compound & space group & system & functional & maximum spin magnetic moment on a single atom [μ_B] \\
\hline
Mn2RhSe4 & C2/m & spins parallel & HSE06 hybrid DFT & 4.067 \\